DFT results

* Pd₃Au (space group Fm-3m, cubic): PET-MAD-S 1.6 (machine-learned potential) (remark: doubtful: the cell and its end members may not have kept one structure) mixing energy relative to Au and Pd in the Im-3m structure -29.72 meV atom⁻¹